{"formula": "Zr3GeO8", "sg": "I-42m", "xc": "an optimally tuned hybrid with spin-orbit coupling", "computed band gap [eV]": 6.2}